Simulation summary

r2SCAN+rVV10 gives (Li, In)-codoped w-ZnO with Li on 8.33% and In on 8.33% of cation sites (0 GPa, Zn₄₀Li₄In₄O₄₈ quasirandom supercell, single configuration, one polar domain) (remark: this method missed its lab check) a d33 of 18.2 pm/V, a d31 of -8.3 pm/V, a d15 of -15.3 pm/V and a substrate-clamped piezoelectric response d33,f along c of 8.30 pm/V. a collision-limit estimate on PBE0-D3(BJ) predicts that the gas-phase reaction Ta(vinyl)Cl4 → TaCl4 + vinyl (remark: not checked against measurements) has an upper-limit estimate of log10(k_∞ / s⁻¹) at T = 200 °C of -9.4, an upper-limit estimate of log10(k_∞ / s⁻¹) at T = 300 °C of -4.5 and an upper-limit estimate of log10(k_∞ / s⁻¹) at T = 400 °C of -1.1. LC-ωPBE-D3(BJ)/SMD//B3LYP-D4 predicts that the aqueous reaction H2O2 + SiH3(GeH3) → H2O + SiH3(OGeH3) (undissociated molecules at 1 mol/L in pure water, no explicit solvent) (remark: checked against only a few measurements) has a free-energy change ΔG from reactants to products at 25 °C of -420.4 kJ/mol. r2SCAN+rVV10 gives a shorted capacitor of (0001)-oriented wurtzite-type AlN with (001)-oriented, SrO-terminated SrMoO₃ electrodes (8 cation planes thick, cubic perovskite SrMoO3 strained to fit the film, single domain, planes counted from the interface that the polarization points away from) (remark: not checked against measurements; an electrode reconstructed; an interface reacted) a N(E_F) in cation plane 1 of 0.00020 per eV per cation, a N(E_F) in cation plane 2 of 4.1e-05 per eV per cation, a N(E_F) in cation plane 3 of 9.3e-06 per eV per cation, a N(E_F) in cation plane 4 of 2.3e-05 per eV per cation, a N(E_F) in cation plane 5 of 0.00029 per eV per cation and a N(E_F) in cation plane 6 of 0.0012 per eV per cation. r2SCAN+rVV10 predicts that the reaction Ga(CH3)3(g) → Ga(CH3)2* + CH3* (dissociative adsorption) at the two atoms of one dimer (bare Si and bare Si) on hydrogen-passivated (2×1) reconstruction of the silicon (001) surface, outside the reaction site (lateral cell area of 2.36 nm²) (remark: this method missed its lab check on barriers; no saddle was found) has an activation barrier relative to the start of the reaction pathway of 0.00 eV. ωB97M-V//ωB97X-D3(BJ) predicts that gaseous WHF (name: fluorohydridotungsten) has a ground state multiplicity M of 5. r2SCAN + T-matrix and Boltzmann transport predicts that substitutional B on the P site in ZB InP (defects of charge -2 at 1 × 10²⁰ cm⁻³, no scattering by free electrons or holes) (remark: this method missed its lab check on dopants that give free carriers; the defect's scattering is probably a little low) has an average inverse phonon lifetime due to defects at 0.5 THz of 0.0059 ns⁻¹, an average inverse phonon lifetime due to defects at 1 THz of 0.16 ns⁻¹, an average inverse phonon lifetime due to defects at 1.5 THz of 5.5 ns⁻¹, an average inverse phonon lifetime due to defects at 2 THz of 42 ns⁻¹ and an average inverse phonon lifetime due to defects at 3 THz of 57 ns⁻¹. hybrid DFT (HSE06) predicts that B on W's site in 2H-WSe2 (P63/mmc) (remark: not checked against measurements) has a maximum stable charge state of 0.00 e and a lowest stable charge state of -2 e.